Computed values

When Ba₃La₆CoCu₂ in No. 162 is calculated with vdW-DF-cx, the DOS within ~0.4 eV of E_F is 1.568 states/eV per atom.
When W3VSe8 in P-6m2 (+1.6% biaxial strain in the (10-10) plane) is calculated with LDA, the DOS within ~0.4 eV of E_F is 0.239 states/eV per atom, the spin polarization ratio near the Fermi energy is -6.80 % and the largest single-site spin moment (m_max) is 0.719 μ_B.
We ran r2SCAN+rVV10 on W₂Rh₂CoAl₅ in No. 1 (Cm site ordering) and found that its DOS within ~0.4 eV of E_F is 0.406 states/eV per atom.
When Ti₃Nb₂V₂N₇ in No. 160 ((0001) biaxial strain, ε = +1.5%) is calculated with PBEsol, the DOS within ~0.4 eV of E_F is 0.587 states/eV per atom and the average in-plane normal stress (+ tensile, − compressive) is 7.018 GPa.
When MgPd₄Zn₂Ga in No. 38 is calculated with PBEsol (remark: doubtful: it relaxed to a cell whose proportions differ from the given one's by over 8%), the DOS within ~0.4 eV of E_F is 0.293 states/eV per atom and the total energy with respect to the P4/mmm-ordered phase is 4.292 meV/atom.
We ran PBEsol on LiZrNiIn in No. 129 and found that its DOS within ~0.4 eV of E_F is 0.574 states/eV per atom and its total energy with respect to the F-43m-ordered phase is 210.9 meV/atom.
We ran r²SCAN on Ba₃FeSn₂O₉ in No. 164 and found that its DOS within ~0.4 eV of E_F is 0.111 states/eV per atom, its spin polarization ratio near the Fermi energy is 83.73 % and its largest single-site spin moment (m_max) is 3.519 μ_B.
We ran BEEF-vdW on Ti3MoCo2 in P-3m1 (on the lattice of Ti3MoRh2) and found that its DOS within ~0.4 eV of E_F is 0.738 states/eV per atom, its spin polarization ratio near the Fermi energy is 13.60 % and its largest single-site spin moment (m_max) is 0.748 μ_B.
When NaBaCdSb in No. 129 is calculated with PBEsol, the DOS within ~0.4 eV of E_F is 0.438 states/eV per atom and the total energy with respect to the F-43m-ordered phase is 116.3 meV/atom.
When Ir6LiAl5 in Cmmm (+1.5% uniaxial strain along [001]) is calculated with AM05, the DOS within ~0.4 eV of E_F is 0.205 states/eV per atom.
When Zr₄Ag₃Pt₅Sn₄ in No. 215 is calculated with LDA, the DOS within ~0.4 eV of E_F is 0.427 states/eV per atom.
When MoPt2Al4 in R-3m is calculated with r²SCAN, the DOS within ~0.4 eV of E_F is 0.616 states/eV per atom, the Voigt–Reuss–Hill shear modulus is 74.75 GPa, the Young's modulus (Voigt–Reuss–Hill average) is 195.7 GPa, the second-order elastic constant C11 is 275.0 GPa, the second-order elastic constant C12 is 120.8 GPa and the second-order elastic constant C13 is 117.8 GPa.
When ZrV₃S₅Te₃ in No. 156 is calculated with SCAN+rVV10, the DOS within ~0.4 eV of E_F is 0.393 states/eV per atom, the spin polarization ratio near the Fermi energy is 25.34 % and the largest single-site spin moment (m_max) is 1.252 μ_B.
We ran r2SCAN+SOC on VPtS2Se2 in Pm and found that its DOS within ~0.4 eV of E_F is 0.328 states/eV per atom, its largest single-site spin moment (m_max) is 1.423 μ_B and its maximum absolute local orbital moment is 0.024 μ_B.
When YScAl₄ in No. 51 is calculated with SCAN, the DOS within ~0.4 eV of E_F is 0.518 states/eV per atom.
We ran PBEsol on CePd₂Al₃In₅ in No. 8 (remark: doubtful) and found that its DOS within ~0.4 eV of E_F is 0.893 states/eV per atom.
When In₆GaN₆Sb in No. 160 is calculated with r²SCAN, the DOS within ~0.4 eV of E_F is 0.109 states/eV per atom.
We ran LDA on Zr₂MnCu in No. 123 (P4/mmm chemical order, 33% hetero-pairs) and found that its DOS within ~0.4 eV of E_F is 0.940 states/eV per atom.
We ran HSEsol on Ru6Sn5P in Immm and found that its DOS within ~0.4 eV of E_F is 0.358 states/eV per atom.
We ran PBEsol on Mn₂Ir₅Rh₅ in No. 47 and found that its DOS within ~0.4 eV of E_F is 1.033 states/eV per atom, its spin polarization ratio near the Fermi energy is 22.44 % and its largest single-site spin moment (m_max) is 2.535 μ_B.
We ran r²SCAN on PuGa in I4/mmm and found that its DOS within ~0.4 eV of E_F is 1.533 states/eV per atom, its spin polarization ratio near the Fermi energy is 70.75 % and its largest single-site spin moment (m_max) is 5.175 μ_B.
We ran r²SCAN on SrCd₆ZnAg₃ in No. 38 (external pressure of 6 GPa) and found that its DOS within ~0.4 eV of E_F is 0.367 states/eV per atom.
When PI₅ (phosphorus pentaiodide) in No. 129 (external pressure of 8 GPa) is calculated with LDA (remark: doubtful), the DOS within ~0.4 eV of E_F is 0.543 states/eV per atom.
When MgCu₇S₅Se₃ in No. 156 ((0001) biaxial strain, ε = +0.5%) is calculated with PBEsol, the DOS within ~0.4 eV of E_F is 0.745 states/eV per atom, the E_strain is 0.239 meV/atom and the average in-plane normal stress (+ tensile, − compressive) is 0.466 GPa.
When CrMo2O8 in P-3m1 (on the lattice of WMo2O8) is calculated with rev-vdW-DF2, the DOS within ~0.4 eV of E_F is 0.301 states/eV per atom, the spin polarization ratio near the Fermi energy is 99.82 % and the largest single-site spin moment (m_max) is 1.833 μ_B.
We ran PBEsol on CrV2MoN4 in P3m1 (P3m1 order with 4% unlike pairs) and found that its DOS within ~0.4 eV of E_F is 0.429 states/eV per atom and its total energy with respect to the P3m1 configuration with 9% unlike-atom pairs is -18.38 meV/atom.
When Fe7Co5PtNi in P4mm (at 20 GPa) is calculated with revTPSS, the DOS within ~0.4 eV of E_F is 0.837 states/eV per atom, the spin polarization ratio near the Fermi energy is -64.20 % and the largest single-site spin moment (m_max) is 2.785 μ_B.
We ran mBEEF on TaSeS in No. 160 (R3m chemical order, 15% hetero-pairs) and found that its DOS within ~0.4 eV of E_F is 0.629 states/eV per atom.
When Mn3Si4 in I4/mmm (spins ferromagnetic) is calculated with PBEsol, the DOS within ~0.4 eV of E_F is 0.627 states/eV per atom and the spin polarization ratio near the Fermi energy is -11.32 %.
We ran MS-PBEl on MgAl₂Nb₆C₃ in No. 9 and found that its DOS within ~0.4 eV of E_F is 0.373 states/eV per atom.
When Fe₅PtNi₆ in No. 71 is calculated with LDA (VWN), the DOS within ~0.4 eV of E_F is 0.932 states/eV per atom, the spin polarization ratio near the Fermi energy is -31.52 % and the largest single-site spin moment (m_max) is 2.634 μ_B.
We ran PBEsol on W₆Mo₃Cr₃C₇N₅ in No. 1 and found that its DOS within ~0.4 eV of E_F is 0.326 states/eV per atom.